ruthenium (0001) surface with a quarter of its top-layer atoms replaced by silicon
functional: GGA-PBEsol
remark: the added element's arrangement is assumed
d-band centroid of outermost-layer Ru measured from the Fermi level: -1.42 eV